Relaxed structures from a DFT study of a free-standing 0.79 nm diameter [0001] nanowire of Ti (P63/mmc); 13 atoms per repeat

They can include metastable forms, forms that only their symmetry keeps from distorting, and reference structures, such as a clean host or a free molecule. Many lattices were held, and may come from another functional.

A wire (13 Ti atoms), relaxed in PBEsol:
13
Lattice="4.6383 0 0 0 17.8 0 0 -8.9 15.4153" pbc="T F F"
Ti 1.401 4.518 4.551
Ti 3.328 2.986 5.276
Ti 3.938 5.631 5.54
Ti 0.912 3.053 6.611
Ti 1.506 5.913 6.882
Ti 3.236 1.613 7.503
Ti 3.938 6.917 7.816
Ti 3.3 4.185 7.856
Ti 0.829 2.237 8.957
Ti 1.402 7.19 9.28
Ti 0.912 4.668 9.468
Ti 3.236 3.161 10.242
Ti 3.327 5.776 10.216

A wire (13 Ti atoms), relaxed in PBEsol:
13
Lattice="4.6383 0 0 0 17.8 0 0 -8.9 15.4153" pbc="T F F"
Ti 1.16 4.45 4.699
Ti 3.479 3.013 5.381
Ti 3.479 5.887 5.381
Ti 1.16 3.044 6.896
Ti 1.16 5.856 6.896
Ti 3.479 1.717 7.626
Ti 3.479 7.183 7.626
Ti 3.479 4.45 7.707
Ti 1.16 1.844 9.212
Ti 1.16 7.056 9.212
Ti 1.16 4.45 9.331
Ti 3.479 3.154 10.115
Ti 3.479 5.746 10.115

A wire (13 Ti atoms), relaxed in r2SCAN:
13
Lattice="4.6383 0 0 0 17.8 0 0 -8.9 15.4153" pbc="T F F"
Ti 1.316 4.516 4.462
Ti 3.331 2.968 5.195
Ti 3.884 5.664 5.528
Ti 0.949 2.99 6.561
Ti 1.507 5.854 6.912
Ti 3.279 1.539 7.419
Ti 3.882 6.946 7.775
Ti 3.359 4.114 7.897
Ti 0.901 2.237 8.967
Ti 1.31 7.277 9.311
Ti 0.945 4.689 9.553
Ti 3.325 5.847 10.264
Ti 3.276 3.208 10.353

A wire (13 Ti atoms, net moment 0.5 μB), relaxed in r2SCAN:
13
Lattice="4.6383 0 0 0 17.8 0 0 -8.9 15.4153" pbc="T F F"
Ti 1.155 4.569 4.183
Ti 3.48 2.922 4.994
Ti 3.469 5.513 5.517
Ti 1.16 3.016 6.436
Ti 1.15 5.713 6.99
Ti 3.475 1.486 7.436
Ti 3.47 6.868 7.932
Ti 3.475 3.998 7.963
Ti 1.152 2.289 8.931
Ti 1.16 7.534 9.424
Ti 1.16 4.802 9.588
Ti 3.475 3.153 10.388
Ti 3.481 5.988 10.419
